First-principles data

LaScY<sub>2</sub>O<sub>6</sub> [R3, no. 146] by PBE => elastic tensor component C<sub>13</sub> 86.59 GPa, elastic tensor component C<sub>33</sub> 166.1 GPa, elastic tensor component C<sub>44</sub> 55.00 GPa, Poisson's ratio (Hill) 0.318, longitudinal acoustic velocity (polycrystalline average) 6.347 km/s, transverse acoustic velocity v<sub>T</sub> in polycrystalline form 3.278 km/s
α-molybdenum diboride [P6/mmm, no. 191] by r2SCAN => elastic tensor component C<sub>13</sub> 237.2 GPa, elastic tensor component C<sub>33</sub> 393.4 GPa, elastic tensor component C<sub>44</sub> 156.1 GPa, Poisson's ratio (Hill) 0.271, longitudinal acoustic velocity (polycrystalline average) 8.516 km/s, transverse acoustic velocity v<sub>T</sub> in polycrystalline form 4.771 km/s
CSi<sub>3</sub> [P3m1, no. 156] by LDA => elastic tensor component C<sub>13</sub> 87.60 GPa, elastic tensor component C<sub>33</sub> 330.6 GPa, elastic tensor component C<sub>44</sub> 71.29 GPa, Poisson's ratio (Hill) 0.269, Vickers hardness (empirical model) 9.529 GPa, longitudinal acoustic velocity (polycrystalline average) 8.409 km/s
La<sub>2</sub>PbTiO<sub>6</sub> [R-3, no. 148] by PBEsol => elastic tensor component C<sub>13</sub> 43.47 GPa, elastic tensor component C<sub>33</sub> 146.1 GPa, elastic tensor component C<sub>44</sub> 32.24 GPa, Poisson's ratio (Hill) 0.322, longitudinal acoustic velocity (polycrystalline average) 4.743 km/s, transverse acoustic velocity v<sub>T</sub> in polycrystalline form 2.432 km/s
SrAl<sub>2</sub>TiO<sub>6</sub> [P4/mmm, no. 123] by PBEsol => elastic tensor component C<sub>13</sub> 98.49 GPa, elastic tensor component C<sub>33</sub> 381.1 GPa, elastic tensor component C<sub>44</sub> 119.4 GPa, Poisson's ratio (Hill) 0.234, longitudinal acoustic velocity (polycrystalline average) 8.746 km/s, transverse acoustic velocity v<sub>T</sub> in polycrystalline form 5.153 km/s
3R-TaS2 [R3m] by PBE+D3(BJ) => elastic tensor component C<sub>13</sub> 7.43 GPa, elastic tensor component C<sub>33</sub> 61.14 GPa, elastic tensor component C<sub>44</sub> 14.45 GPa, Poisson's ratio (Hill) 0.245
YAlN<sub>2</sub> [P-6m2, no. 187] by r2SCAN => elastic tensor component C<sub>13</sub> 88.59 GPa, elastic tensor component C<sub>33</sub> 292.9 GPa, elastic tensor component C<sub>44</sub> 125.9 GPa, Poisson's ratio (Hill) 0.350
Al<sub>3</sub>As<sub>2</sub>Sb [P3m1, no. 156] by PBE => elastic tensor component C<sub>13</sub> 30.24 GPa, elastic tensor component C<sub>33</sub> 121.9 GPa, elastic tensor component C<sub>44</sub> 31.00 GPa, Poisson's ratio (Hill) 0.254, Vickers hardness (empirical model) 5.305 GPa, longitudinal acoustic velocity (polycrystalline average) 5.295 km/s
BaNa<sub>2</sub>S<sub>2</sub> [P-3m1, no. 164] by PBEsol => elastic tensor component C<sub>13</sub> 25.32 GPa, elastic tensor component C<sub>33</sub> 57.21 GPa, elastic tensor component C<sub>44</sub> 24.61 GPa, Poisson's ratio (Hill) 0.259, longitudinal acoustic velocity (polycrystalline average) 4.574 km/s, transverse acoustic velocity v<sub>T</sub> in polycrystalline form 2.610 km/s
In<sub>3</sub>Sb<sub>2</sub>As [P3m1, no. 156] by r2SCAN (remark: doubtful) => elastic tensor component C<sub>13</sub> 26.32 GPa, elastic tensor component C<sub>33</sub> 90.22 GPa, elastic tensor component C<sub>44</sub> 21.17 GPa
TaIrCo<sub>2</sub> [P4/mmm, no. 123] by PBE => elastic tensor component C<sub>13</sub> 181.3 GPa, elastic tensor component C<sub>33</sub> 407.5 GPa, elastic tensor component C<sub>44</sub> 191.1 GPa
AlB2-type ScB2 [P6/mmm] by PBEsol => elastic tensor component C<sub>13</sub> 78.18 GPa, elastic tensor component C<sub>33</sub> 379.3 GPa, elastic tensor component C<sub>44</sub> 195.9 GPa, Poisson's ratio (Hill) 0.122, longitudinal acoustic velocity (polycrystalline average) 11.23 km/s, transverse acoustic velocity v<sub>T</sub> in polycrystalline form 7.367 km/s
MgTe<sub>3</sub> [P-42<sub>1</sub>m, no. 113] by PBE => elastic tensor component C<sub>13</sub> 3.62 GPa, elastic tensor component C<sub>33</sub> 10.57 GPa, elastic tensor component C<sub>44</sub> 0.97 GPa, Poisson's ratio (Hill) 0.278
SrCdF<sub>4</sub> [P4/nmm, no. 129] by PBEsol => elastic tensor component C<sub>13</sub> 58.81 GPa, elastic tensor component C<sub>33</sub> 155.3 GPa, elastic tensor component C<sub>44</sub> 18.52 GPa, Poisson's ratio (Hill) 0.357, longitudinal acoustic velocity (polycrystalline average) 4.915 km/s, transverse acoustic velocity v<sub>T</sub> in polycrystalline form 2.315 km/s
Al<sub>4</sub>P<sub>2</sub>AsSb [P-42m, no. 111] by LDA => elastic tensor component C<sub>13</sub> 55.34 GPa, elastic tensor component C<sub>33</sub> 113.7 GPa, elastic tensor component C<sub>44</sub> 54.00 GPa, Poisson's ratio (Hill) 0.262, Vickers hardness (empirical model) 6.400 GPa, longitudinal acoustic velocity (polycrystalline average) 6.236 km/s
Li6SbBi [R-3m] by PBEsol => elastic tensor component C<sub>13</sub> 0.63 GPa, elastic tensor component C<sub>33</sub> 94.80 GPa, elastic tensor component C<sub>44</sub> 22.20 GPa, Poisson's ratio (Hill) 0.184, longitudinal acoustic velocity (polycrystalline average) 3.897 km/s, transverse acoustic velocity v<sub>T</sub> in polycrystalline form 2.425 km/s
HgInGaTe<sub>4</sub> [I-4, no. 82] by PBE => elastic tensor component C<sub>13</sub> 18.74 GPa, elastic tensor component C<sub>33</sub> 34.95 GPa, elastic tensor component C<sub>44</sub> 18.70 GPa, Poisson's ratio (Hill) 0.259, longitudinal acoustic velocity (polycrystalline average) 2.580 km/s, transverse acoustic velocity v<sub>T</sub> in polycrystalline form 1.472 km/s
Al5P3As2 [I-4m2] by PBEsol => elastic tensor component C<sub>13</sub> 61.37 GPa, elastic tensor component C<sub>33</sub> 118.8 GPa, elastic tensor component C<sub>44</sub> 56.08 GPa, Poisson's ratio (Hill) 0.273, Vickers hardness (empirical model) 6.527 GPa, longitudinal acoustic velocity (polycrystalline average) 6.878 km/s
1T-tantalum diselenide, cell parameters taken from HfSe<sub>2</sub> by PBE+D3(BJ) => elastic tensor component C<sub>13</sub> 2.48 GPa, elastic tensor component C<sub>33</sub> 28.46 GPa, elastic tensor component C<sub>44</sub> 15.61 GPa, Poisson's ratio (Hill) 0.105
ordered Nb<sub>0.5</sub>Ta<sub>0.5</sub>C [P4/mmm, no. 123] by optB88-vdW => elastic tensor component C<sub>13</sub> 107.1 GPa, elastic tensor component C<sub>33</sub> 734.3 GPa, elastic tensor component C<sub>44</sub> 183.9 GPa
dhcp silver by r2SCAN => elastic tensor component C<sub>13</sub> 75.72 GPa, elastic tensor component C<sub>33</sub> 168.9 GPa, elastic tensor component C<sub>44</sub> 27.87 GPa, Poisson's ratio (Hill) 0.371, longitudinal acoustic velocity (polycrystalline average) 3.717 km/s, transverse acoustic velocity v<sub>T</sub> in polycrystalline form 1.683 km/s; vs experiment: Ag (Fm-3m): longitudinal speed of sound = 3.65 km/s (isotropic), transverse speed of sound = 1.6 km/s (0.99 fine); Ag (fcc, Fm-3m): Poisson's ratio = 0.37 (298 K)
LuYO<sub>3</sub> [P3m1, no. 156] by PBEsol => elastic tensor component C<sub>13</sub> 106.1 GPa, elastic tensor component C<sub>33</sub> 192.2 GPa, elastic tensor component C<sub>44</sub> 91.64 GPa, Poisson's ratio (Hill) 0.358, longitudinal acoustic velocity (polycrystalline average) 5.270 km/s, transverse acoustic velocity v<sub>T</sub> in polycrystalline form 2.480 km/s
RuNiAl<sub>2</sub> [P4/mmm, no. 123] by PBE => elastic tensor component C<sub>13</sub> 115.0 GPa, elastic tensor component C<sub>33</sub> 314.3 GPa, elastic tensor component C<sub>44</sub> 106.5 GPa
HgPbTe2 [P4/mmm] by vdW-DF2 => elastic tensor component C<sub>13</sub> 14.08 GPa, elastic tensor component C<sub>33</sub> 61.93 GPa, elastic tensor component C<sub>44</sub> 7.93 GPa, Poisson's ratio (Hill) 0.308, longitudinal acoustic velocity (polycrystalline average) 2.513 km/s, transverse acoustic velocity v<sub>T</sub> in polycrystalline form 1.323 km/s